Calculated properties

With optB86b-vdW, we obtain for cubic Laves phase MgZn₂ a density of states N(E) averaged over approximately EF ± 0.2 eV of 0.241 states/eV per atom.

Calculations on kesterite-type Cu₂ZnSnS₄ (-3% [001] uniaxial strain) with PBEsol yield an E_strained − E_unstrained of 2.815 meV per atom and an axial stress under uniaxial loading (tensile positive) of -1.501 GPa.

With MACE-MPA-0 (machine-learned potential), we obtain for Gd₃As₂Bi (P-3m1) (remark: without LO-TO splitting) a maximum zone-center phonon frequency (no LO-TO splitting) of 172 cm-1.

Calculations on TiHfMoC₃ (Imm2) with vdW-DF-C09 yield an average volume per atom of 10.8 Å³/atom.

Calculations on Hf₃TaS₆Te₂ (C2/m) with LDA yield a density of states N(E) averaged over approximately EF ± 0.4 eV of 0.359 states/eV per atom.

With HSE06+D3, we obtain for Y2Cl2IBr3 (P1) a calculated energy gap of 4.67 eV.

With r²SCAN, we obtain for BaAg2SiS2Te2 (C2) (+2.4% biaxial strain in the (001) plane) an average volume per atom of 28.7 Å³/atom.

With PET-OMat-S (machine-learned potential), we obtain for Pb₃O₄ (Pbam) (+4.5% strain along [010], no Poisson relaxation) an E_strained − E_unstrained of 6.957 meV per atom and an axial stress under uniaxial loading (tensile positive) of 2.454 GPa.